Calculated properties

At the phonons alone in r2SCAN, at 300 K level, Sc2NS (P6_3/mmc) (spin-orbit: if heavy) shows a resistivity due to phonon scattering at 300 K, calculated with the r2SCAN functional and any correction for spin-orbit interaction of 26.87 μΩ·cm and a conduction-electron mean free path at 300 K calculated with r2SCAN plus any correction for spin-orbit interaction of 5.9 nm.
According to r2SCAN meta-GGA, CaHfZrN3 (P-3m1) has a shear modulus μ of 152 GPa and a modulus of elasticity in tension of 365 GPa.
At the phonons alone in r2SCAN, at 300 K level, HfGe (Cmcm) shows an electronic mean free path ℓ at T = 300 K calculated with r²SCAN of 8.6 nm.
According to r2SCAN meta-GGA, a (010)-oriented Ga2SiO5 surface (P-1) has a valence band maximum below the vacuum level of 7.50 eV.